Computed values

With DFT (PBEsol), we obtain for the (010) surface of Sr3P4 (Fdd2) (12.9 Å film) a surface energy of 0.60 J/m².

Calculations on a two-dimensional crystal of GaS with HSE06@PBE yield an electron affinity of 3.47 eV.

Calculations on a thin film exposing the (110) face of AlAs (t ≈ 14 Å, outermost As atoms replaced with Sb) with DFT (PBE) yield an electron affinity of 4.24 eV.

With DFT (PBE), we obtain for a (100)-oriented Co2TaTiSi2 surface (Pmn2_1, #31) (thickness t = 3.6 Å) a work function of 4.46 eV.

With PBE+D3(BJ), we obtain for CdHgBe2S4 (P3m1) (remark: doubtful: it includes the strain energy of another functional's geometry) an energy of formation of -0.64 eV per atom.

Calculations on MoSSe (P-3m1) with PBE+D3(BJ) yield a lattice constant a of 3.219 Å, a lattice constant c of 12.46 Å, a density of 6.149 g/cm³, a mean distance to the nearest neighbour of 2.445 Å and a mean spacing of the layers of 6.228 Å.

Calculations on ordered Ta0.5Nb0.5N (C2, #5) with DFT (LDA) yield a volume of 10.5 Å³ per atom.

With DFT (PBEsol), we obtain for a (11-20)-oriented ordered Ta0.5Nb0.5C surface (P-6m2, #187) (thickness t = 3.7 Å) a density of states within about 0.2 eV of the Fermi level of 0.304 states/eV per atom.

Calculations on a (010)-oriented ordered CdS0.75Se0.25 surface (Cm, #8) (thickness t = 6.4 Å) with PBE+D3 yield an electron affinity of 3.77 eV.

With DFT (r2SCAN), we obtain for the (11-20) surface of LiScS2 (P-6m2) (4.3 Å film) an electron affinity of 3.35 eV.

With HSE06@PBE, we obtain for a two-dimensional crystal of WSeTe (P-3m1, #164) (3L) (remark: doubtful) an ionization potential of 5.01 eV.

With SevenNet-0 (machine-learned potential), we obtain for In2Cu3ScO6 (C2/m, #12) a bulk modulus of 129 GPa.